Simulation summary

According to r2SCAN + spin-orbit coupling, Nb<sub>2</sub>Fe<sub>3</sub>Ir (space group R-3m) has a magnetic anisotropy constant of -0.84 MJ/m³ and a magnetic anisotropy energy of -0.15 meV per magnetic atom.
According to r2SCAN + spin-orbit coupling, CaSnVF6 (space group P-31c) has a magnetic anisotropy constant of 0.0080 MJ/m³ and a magnetic anisotropy energy of 0.0070 meV per magnetic atom.
At the r2SCAN + spin-orbit coupling level, CrFe<sub>7</sub>Al<sub>4</sub> (space group P-3m1) shows a magnetic anisotropy constant of -0.36 MJ/m³ and a magnetic anisotropy energy of -0.041 meV per magnetic atom.
According to r2SCAN + spin-orbit coupling, Mn<sub>2</sub>Rh<sub>9</sub>Cu (space group P4/mmm) has a magnetic anisotropy constant of 0.56 MJ/m³ and a magnetic anisotropy energy of 0.29 meV per magnetic atom.
At the r2SCAN + spin-orbit coupling level, CaMn(PO<sub>4</sub>)<sub>2</sub> (space group P-3) shows a magnetic anisotropy constant of 0.0024 MJ/m³ and a magnetic anisotropy energy of 0.0020 meV per magnetic atom.
According to r2SCAN + spin-orbit coupling, VCl<sub>3</sub> (vanadium trichloride) (space group P-1) has a magnetic anisotropy constant of 0.016 MJ/m³.
According to r2SCAN + spin-orbit coupling, TlRuTeO6 (space group P312) has a magnetic anisotropy constant of 1.24 MJ/m³ and a magnetic anisotropy energy of 1.1 meV per magnetic atom.
According to r2SCAN + spin-orbit coupling, FeON (space group I4/mmm) has a magnetic anisotropy constant of 0.42 MJ/m³ and a magnetic anisotropy energy of 0.083 meV per magnetic atom.